Computed values

BiSbSTe2 [R3m], 2D form, 2 ML by PBE+D3(BJ) → average nearest-neighbor distance ⟨dNN⟩ 2.924 angstrom, thickness t measured between outermost atomic centres 16.98 angstrom, mean spacing of neighbouring layers 9.750 angstrom
Cu2Cd5 [P63/mmc], neutral H_i defect, Cd-rich environment, 28 atoms per supercell by vdW-DF (remark: doubtful: it includes the strain energy of another functional's geometry) → energy of formation 0.7 eV
CsLaNF [R3m], O_N defect, substituted fraction x = 1/7 by DFT (PBE) → cell parameter a 3.855 angstrom, unit cell dimension c 21.49 angstrom, avg. dopant–NN distance (3 neighbors) 2.458 angstrom, lattice volume change on a per-atom basis -0.118 %
NiCu2Al(110) [F-43m], 6.0 Å thick film by DFT (PBE) → work function 4.8 eV